DFT results

CaMgY2Au4 (R-3m); GGA-PBEsol; density of states N(E) averaged over approximately E_F ± 0.4 eV: 0.542 states/eV per atom
Ti4P3 (I-43d); GGA-PBEsol; density of states N(E) averaged over approximately E_F ± 0.4 eV: 0.686 states/eV per atom
La3CoSn (No. 221), Ir at the Co position, 1 of 8 replaced; r²SCAN; density of states N(E) averaged over approximately E_F ± 0.4 eV: 0.664 states/eV per atom
Sc2SeS (No. 194); HSE; density of states N(E) averaged over approximately E_F ± 0.4 eV: 0.308 states/eV per atom
ZrNiAuAl (No. 187), Pd at the Ni position, 1 of 8 replaced; GGA-PBEsol; density of states N(E) averaged over approximately E_F ± 0.4 eV: 0.473 states/eV per atom
Ti2TaGe6 (No. 21), Si at the Ge position (next to 5 Ge, 1 Ta and 4 Ti), 1 of 24 replaced; GGA-PBEsol; density of states N(E) averaged over approximately E_F ± 0.4 eV: 0.343 states/eV per atom
CaMgAg6 (Pmm2), Pb substituting for Ag (site 3 of 4), 1 in 24; r²SCAN; density of states N(E) averaged over approximately E_F ± 0.4 eV: 0.298 states/eV per atom
Ba3Ru2O7 (I4/mmm), Cl substituting for O (site 2 of 3), 14.3% Cl; HSE; density of states N(E) averaged over approximately E_F ± 0.4 eV: 0.070 states/eV per atom; DOS spin polarization near E_F: -92.00 %; total magnetic moment per cell: 3 μB; maximum local spin moment: 1.212 μB
WRu2 (I41/amd); HSE; density of states N(E) averaged over approximately E_F ± 0.4 eV: 0.564 states/eV per atom
Rh3CuAl4 (Pmmm), neutral Al vacancy (next to 8 Rh), 32-atom cell; r²SCAN; density of states N(E) averaged over approximately E_F ± 0.4 eV: 0.366 states/eV per atom
La2GaTe (No. 63), Al at the Ga position, 1 of 8 replaced; GGA-PBEsol; density of states N(E) averaged over approximately E_F ± 0.4 eV: 0.834 states/eV per atom
ScPtO4 (P-1); r²SCAN; density of states N(E) averaged over approximately E_F ± 0.4 eV: 0.515 states/eV per atom
CuCo3Ni2S8 (No. 160); r²SCAN; density of states N(E) averaged over approximately E_F ± 0.4 eV: 0.450 states/eV per atom
MgZr3 (No. 123); GGA-PBEsol; density of states N(E) averaged over approximately E_F ± 0.4 eV: 1.014 states/eV per atom
B27 titanium monosilicide, Cd at the Si position, 1 of 16 replaced; HSE; density of states N(E) averaged over approximately E_F ± 0.4 eV: 0.336 states/eV per atom
Ti3MoC4 (No. 166), neutral Ti-on-Mo antisite defect, cell size N_atoms = 32; r²SCAN+SOC; density of states N(E) averaged over approximately E_F ± 0.4 eV: 0.246 states/eV per atom
TaNb4VC3 (P3m1), neutral Ta-on-V antisite, 36-atom cell; GGA-PBEsol; density of states N(E) averaged over approximately E_F ± 0.4 eV: 0.492 states/eV per atom
Mg3RhAl3Si2 (No. 157), neutral Rh-on-Si antisite defect, cell size N_atoms = 54; HSEsol (remark: doubtful); density of states N(E) averaged over approximately E_F ± 0.4 eV: 0.265 states/eV per atom
Ga2AlN2P (No. 156), In at the Ga position (next to 4 N), 1 of 8 replaced; TASK; density of states N(E) averaged over approximately E_F ± 0.4 eV: 0.043 states/eV per atom
SrMg4Ge3 (No. 123), neutral vacant Ge site (5-fold site), cell size N_atoms = 32; vdW-DF-cx (remark: doubtful: the average over energy may be far from the value at the Fermi level itself, and can even change the other way); density of states N(E) averaged over approximately E_F ± 0.4 eV: 0.198 states/eV per atom
NbRuAu (Cmcm), neutral Au vacancy, 36-atom cell; HSE; density of states N(E) averaged over approximately E_F ± 0.4 eV: 0.352 states/eV per atom
Zr2ZnN (No. 166), Sn at the Zr position, 1 of 14 replaced; HSE; density of states N(E) averaged over approximately E_F ± 0.4 eV: 0.352 states/eV per atom
CaAg5F8 (No. 82), C at the F position (2-fold site), 1 of 16 replaced; LDA; density of states N(E) averaged over approximately E_F ± 0.4 eV: 0.268 states/eV per atom
tricopper silicide (No. 12), Bi at the Si position, 1 of 8 replaced; LDA; density of states N(E) averaged over approximately E_F ± 0.4 eV: 0.304 states/eV per atom